Simulation summary

| Crystal | Case | Method | Remark | Intrinsic-atomic-orbital (IAO) charge of O (ground state) [e] |
|---|---|---|---|---|
| amorphous HfO₂/amorphous InGaZnO₄ heterostructure | O atom (bonded to 1 H at 1.00 Å and 3 Hf at 2.15 to 2.29 Å; bonded to the added H; 3.5 Å into the amorphous HfO2 from the interface) at an O vacancy with added H (charge +3; 2.7 Å into the amorphous HfO2 from the interface) in a stack | HSE06 | one small model of the interface; includes a wider rearrangement of the stack; atoms move off their sites; the passivant doesn't stay bonded at the defect | -0.74 |
| Al₂O₃-covered, arsenic-terminated In₀.₅Ga₀.₅As(001) | added O atom (bonded to 1 Ga at 1.82 Å and 1 In at 2.03 Å with an angle of 132°; 1.6 Å into the In0.5Ga0.5As from the interface) at an As dangling bond (backed by one As, one Ga and one In) with O in place of the As (charge -2; 1.6 Å into the In0.5Ga0.5As from the interface) in a stack | HSE06 | one small model of the interface; the alloy is an ordered stand-in; includes a wider rearrangement of the stack | -0.84 |
| amorphous HfO2 on amorphous Al2O3 | O atom (bonded to 2 Al at 1.75 to 1.76 Å and 1 Hf at 2.11 Å; 2.4 Å from the defect's centre; 0.9 Å into the amorphous Al2O3 from the interface) at interstitial H (charge -1; 0.1 Å into the amorphous HfO2 from the interface) in a stack | HSE06 | one small model of the interface; includes a wider rearrangement of the stack | -0.85 |
| amorphous HfO2 on amorphous In3GaZn2O8 | O atom (bonded to 1 Al at 1.88 Å, 1 Zn at 1.94 Å and 1 In at 2.11 Å; bonded to the added Al; 1.3 Å into the amorphous In3GaZn2O8 from the interface) at Al on In's site with added H (charge +1; 0.6 Å into the amorphous In3GaZn2O8 from the interface) in a stack | HSE06 | one small model of the interface | -0.99 |
| amorphous Al₂O₃/amorphous InGaZnO₄ heterostructure | O atom (bonded to 2 Ga at 1.88 to 1.89 Å and 1 Zn at 1.94 Å; 3.2 Å from the defect's centre; 1.1 Å into the amorphous InGaZnO4 from the interface) at an O vacancy with added S (charge 0; 0.3 Å into the amorphous Al2O3 from the interface) in a stack | HSE06 | one small model of the interface; includes a wider rearrangement of the stack | -0.94 |
| amorphous Al₂O₃/amorphous InGaZn₄O₇ heterostructure | O atom (bonded to 1 Al at 1.81 Å, 1 Ga at 1.92 Å and 2 Zn at 1.96 to 2.26 Å; 2.8 Å from the defect's centre; 0.3 Å into the amorphous Al2O3 from the interface) at an O vacancy with added N (charge -1; 0.9 Å into the amorphous InGaZn4O7 from the interface) in a stack | HSE06 | one small model of the interface | -1.03 |
| Si(001)–SiO₂ interface | O atom (bonded to 2 Si at 1.61 to 1.63 Å with an angle of 152°; 3.2 Å from the defect's centre; 0.4 Å into the amorphous SiO2 from the interface) at a regular Si-Si bond with added H (charge +1; 0.1 Å into the Si from the interface) in a stack | HSE06 | one small model of the interface; the passivant doesn't stay bonded at the defect; the named bond stays whole, and another breaks | -0.89 |
| amorphous Al2O3 on amorphous SiO2 | O atom (bonded to 2 Al at 1.71 to 1.76 Å with an angle of 128°; 3.6 Å from the defect's centre; 3.6 Å into the amorphous Al2O3 from the other interface) at an O vacancy (charge -2; 4.4 Å into the amorphous Al2O3 from the interface) in a stack | HSE06 | one small model of the interface; includes a wider rearrangement of the stack | -0.95 |
| amorphous ZrO₂/amorphous Al₂O₃ heterostructure | O atom (bonded to 4 Zr at 2.07 to 2.78 Å; 3.1 Å from the defect's centre; 5.9 Å into the amorphous ZrO2 from the other interface) at an O vacancy (charge +2; 5.7 Å into the amorphous ZrO2 from the interface) in a stack | HSE06 | one small model of the interface; includes a wider rearrangement of the stack | -0.82 |
| Si(001)–HfO₂ interface | O atom (bonded to 1 P at 1.66 Å and 1 Si at 1.68 Å with an angle of 148°; bonded to the added P; at the interface) at a Si dangling bond (backed by two Si and one O) with P in place of the Si (charge 0; 0.4 Å into the Si from the interface) in a stack | HSE06 | one small model of the interface | -0.85 |